fcc Ir Σ9 (221)[1-10] symmetrical tilt grain boundary containing Co, solute coverage 1.13 atoms/nm²
functional: RPBE
remark: the same calculation in r2SCAN missed its lab check
segregation energy from its most stable site in bulk Ir (negative if bound) (most stable site): -0.07 eV